Compound	Space group	Case	Method	Result
wurtzite GaN	P63mc	Li on Ga's site next to S on N's site, charge 0, spin 1/2, about Cs symmetry, nucleus: Ga with 4 N at 1.93 to 1.94 Å, 1.94 Å from the atom with the most spin, mean of 2 alike	PBEsol on HSE06 geometries	C_Q(⁶⁹Ga) 8.94 MHz; N↑ − N↓ in the atom's Voronoi cell -0.002 electrons
monoclinic gallium oxide	-	complex of interstitial lithium and zinc on the gallium site, charge +2, spin 1, on the Ga site with 4 O at a mean 1.84 Å, about Cs symmetry, nucleus: Ga with 4 O at 1.83 to 1.86 Å, 3.25 Å from the atom with the most spin	hybrid DFT (HSE06)	C_Q(⁶⁹Ga) -18.5 MHz; η_Q 0.59; N↑ − N↓ in the atom's Voronoi cell -0.004 electrons; s-orbital spin population in the atom's PAW sphere -0.003 electrons; PAW-sphere p spin population of the atom -0.004 electrons; d-orbital spin population in the atom's PAW sphere 0.002 electrons